{"compound": "orthorhombic ScSn2Y", "space_group": "Pmc21", "method": "r2SCAN meta-GGA", "nearest neighbours (Sn–Sn) [Å]": 2.94, "nearest neighbours (Sc–Sn) [Å]": 3.00, "nearest neighbours (Y–Sn) [Å]": 3.01}